{"formula": "Ta", "case": "(110) film, about 14 Å thick", "xc": "GGA-PBEsol", "density of states within about 0.2 eV of the Fermi energy [states/eV per atom]": 1.278}
{"formula": "(111)-oriented CaF2-type NiSi2 surface", "case": "12.4 Å film", "xc": "rev-vdW-DF2", "density of states within about 0.2 eV of the Fermi energy [states/eV per atom]": 0.306}
{"formula": "(010)-oriented NiAgCu4 surface", "sg": "No. 8", "case": "5.5 Å film", "xc": "RPBE", "remark": "doubtful", "density of states within about 0.2 eV of the Fermi energy [states/eV per atom]": 0.480}
{"formula": "(110)-oriented Mg2AuCd surface", "sg": "No. 225", "case": "4.7 Å film", "xc": "PBE+D3(BJ)", "density of states within about 0.2 eV of the Fermi energy [states/eV per atom]": 0.344}
{"formula": "dhcp Al", "sg": "P63/mmc", "case": "(0001) surface, 16.5 Å film", "xc": "LDA", "density of states within about 0.2 eV of the Fermi energy [states/eV per atom]": 0.421}
{"formula": "(001)-oriented C49 TiSi2 surface", "sg": "No. 63", "case": "5.3 Å film", "xc": "optB88-vdW", "density of states within about 0.2 eV of the Fermi energy [states/eV per atom]": 0.497}
{"formula": "(001)-oriented C49 ZrSi2 surface", "case": "11.0 Å film", "xc": "r²SCAN", "density of states within about 0.2 eV of the Fermi energy [states/eV per atom]": 0.260}
{"formula": "TiCo", "sg": "No. 221", "xc": "GGA-PBEsol", "remark": "doubtful", "density of states within about 0.2 eV of the Fermi energy [states/eV per atom]": 1.066, "spin polarization around the Fermi energy [%]": 16.32}
{"formula": "HfTiC2", "sg": "P4/mmm", "case": "(110) surface, 8.9 Å film", "xc": "r²SCAN", "density of states within about 0.2 eV of the Fermi energy [states/eV per atom]": 0.143}
{"formula": "B1 NbC", "xc": "GGA-PBE", "density of states within about 0.2 eV of the Fermi energy [states/eV per atom]": 0.363, "⟨vF⟩ [10⁵ m/s]": 8.174}
{"formula": "WSiGe", "sg": "Cmmm", "case": "(010) surface, 4.0 Å film", "xc": "RPBE", "density of states within about 0.2 eV of the Fermi energy [states/eV per atom]": 0.983}
{"formula": "TaTe2", "sg": "No. 166", "xc": "PBE+D3(BJ)", "density of states within about 0.2 eV of the Fermi energy [states/eV per atom]": 0.639, "⟨vF⟩ [10⁵ m/s]": 5.024}
{"formula": "(001)-oriented TaNb2C3 surface", "sg": "No. 139", "case": "13.5 Å film", "xc": "r²SCAN", "density of states within about 0.2 eV of the Fermi energy [states/eV per atom]": 0.307}
{"formula": "CuSnO2", "sg": "P4mm", "xc": "GGA-PBEsol", "remark": "doubtful", "density of states within about 0.2 eV of the Fermi energy [states/eV per atom]": 0.463, "⟨vF⟩ [10⁵ m/s]": 3.119}
{"formula": "MgSiTe3", "sg": "No. 160", "xc": "LDA", "remark": "doubtful: the k-mesh, or the interpolation on it, may be too coarse", "density of states within about 0.2 eV of the Fermi energy [states/eV per atom]": 0.479}
{"formula": "InAlSe2Te", "sg": "Cm", "case": "sheet, 2 layers", "xc": "LDA", "density of states within about 0.2 eV of the Fermi energy [states/eV per atom]": 0.143}
{"formula": "RhAl3", "sg": "P4/mmm", "xc": "GGA-PBE", "density of states within about 0.2 eV of the Fermi energy [states/eV per atom]": 0.394, "⟨vF⟩ [10⁵ m/s]": 7.209}
{"formula": "Rh3Al", "sg": "P63/mmc", "xc": "LDA", "density of states within about 0.2 eV of the Fermi energy [states/eV per atom]": 0.840}
{"formula": "HfPtSe2Te2", "sg": "No. 6", "case": "nanosheet, 2 layers", "xc": "PBE+D3(BJ)", "density of states within about 0.2 eV of the Fermi energy [states/eV per atom]": 0.241}
{"formula": "(0001)-oriented hcp Ni surface", "sg": "No. 194", "case": "16.1 Å film", "xc": "GGA-PBEsol", "density of states within about 0.2 eV of the Fermi energy [states/eV per atom]": 1.979, "spin polarization around the Fermi energy [%]": -83.48, "maximum local spin moment [μB]": 0.757}
{"formula": "(11-20)-oriented AuAg3 surface", "sg": "No. 166", "case": "4.3 Å film", "xc": "BLYP", "remark": "doubtful", "density of states within about 0.2 eV of the Fermi energy [states/eV per atom]": 0.276}
{"formula": "TiNbO4", "sg": "Cmmm", "case": "(100) surface, 6.6 Å film", "xc": "GGA-PBEsol", "density of states within about 0.2 eV of the Fermi energy [states/eV per atom]": 0.458}
{"formula": "InAlNSb", "sg": "R3m", "xc": "GGA-PBE", "density of states within about 0.2 eV of the Fermi energy [states/eV per atom]": 0.243}
{"formula": "(100)-oriented TaMnSi4 surface", "sg": "No. 12", "case": "3.9 Å film", "xc": "GGA-PBEsol", "density of states within about 0.2 eV of the Fermi energy [states/eV per atom]": 0.757, "spin polarization around the Fermi energy [%]": 19.51, "maximum local spin moment [μB]": 1.877}